amorphous SiO2 with one added Rh atom (defect charge 0, ensemble average over cells) was studied in DD-PBE0 on r2SCAN geometries (remark: not checked against measurements; a learned potential made the glass), where its E_m (10 Å, from lowest-energy site) equals 0.97 eV. Within HSE06 on r2SCAN+rVV10 geometries, an La_Hf + V_O complex at the (100)-plane 180° domain wall in Pca2₁ orthorhombic Hf0.5Zr0.5O2 (tetragonal pattern of opposite sign on the two sides, aligned polar layers, cation types alternating layer by layer along c, two-site defect carrying charge +1 at (0, 0, 0) and (0.25, -0.25, 0.25) in the high-symmetry nonpolar cell, 3-coordinate O position, 1 defect per 51 Å² of DW) (remark: not checked against measurements; the defect changes its form as the wall passes; a layer can be half reversed, so the wall's places are only nominal; the defect's form is only metastable; the wall slides freely from some places; uncorrected for its images' field, which can attract the wall) is found to have an E_b to the domain wall (positive if attractive) of 1.652 eV. Within r2SCAN, a V_B center in c-boron nitride (global-minimum configuration found for each charge state) (remark: not checked against measurements) is found to have an isotropic elastic dipole in charge state 0 (positive for lattice expansion) of 3.3 eV. Within PBEsol on HSE06 geometries, a Pt_Ga center in indium gallium zinc oxide (space group P2/m) (Ga and Zn ordered in rows, charge 0, spin 1/2, about Cs symmetry, nucleus: O with 2 Ga at 1.88 to 2.15 Å and 2 Zn at 1.99 Å, 3.61 Å from the atom with the most spin) is found to have an isotropic ¹⁷O hyperfine constant A_iso of -14.6 MHz, an anisotropic part b of the ¹⁷O hyperfine interaction (A∥ = a_iso + 2b) of -1.40 MHz and a Voronoi atomic spin population ρ of 0.012 electrons. Within optB88-vdW//rev-vdW-DF2, CH2CNH(ads) on NiSi(111) with Ni/Si termination (remark: the same calculation in rev-vdW-DF2 missed its lab check) is found to have an adsorbate binding energy (negative = attractive) of -2.61 eV and an E_f [CH4(g)/NH3(g)/H2(g) reference] of 1.62 eV. Within r2SCAN+rVV10 with HSE06 band edges, Pd on In's site in zinc-blende InAs (space group F-43m) (in the growth that favours it most, with chemical potentials relative to the elements of -0.66 eV for Pd and -0.51 eV for In) (remark: a lower state may be missing; not checked against measurements) is found to have a formation energy at the VBM for charge state 0 of 2.19 eV, a formation energy at the VBM for charge state -1 of 2.75 eV and an energy of defect formation with the Fermi level at the gap centre of 2.19 eV. Within rev-vdW-DF2, CCHCO on Ru(10-15) (remark: this method missed its lab check) is found to have an E_f [CH4(g)/H2O(g)/H2(g) reference] of 2.95 eV. surface decomposition of SiFCH3* to SiCH3* + F* on the Si termination of tetragonal-phase MoSi2(112) was studied in RPBE//rev-vdW-DF2 (remark: not checked against measurements; the surface itself rearranges), where its ΔE_rxn (species adsorbed separately) equals -0.38 eV.